First-principles data

Q: What does r2SCAN+rVV10 give for the reaction In-O + HF → In-F + H-O of one molecule with one In-O bond in InGaZnO4 in non-crystalline form (one 2.26 Å bond taken as typical, In (attacked, 6 O neighbours) and O (leaving, 2 Zn and 2 In neighbours at 90°, 99° and 132° to the bond), once reacted) (remark: a learned potential made the glass; other bonds change too; the molecule falls apart with no barrier)?
A: The distance from the attacked In to the leaving O is 3.24 Å, the distance from the attacked In to the molecule's F is 2.10 Å, the distance from the molecule's F to the transferred H is 3.31 Å and the distance from the leaving O to the transferred H is 0.98 Å.